First-principles data

SiC (Ge knock-on, strain −2.5%) was studied in DFT-PBEsol, where its relaxation volume of the pair equals 11.9 Å³. Cd knocked out of InP at −2.5% strain was studied in DFT-PBEsol, where its relaxation volume of the pair equals -16.5 Å³. the Cd primary knock-on atom in InSb was studied in DFT-PBEsol, where its relaxation volume of the pair equals -23.2 Å³. InAs (In knock-on, strain −2.3%) was studied in DFT-PBEsol, where its relaxation volume of the pair equals -18.1 Å³. GaSb (Hg knock-on, strain −1%) was studied in DFT-PBEsol, where its relaxation volume of the pair equals -14.9 Å³. Within DFT-PBEsol, GaP (Cd knock-on, strain +1.5%) is found to have a relaxation volume of the pair of -1.78 Å³.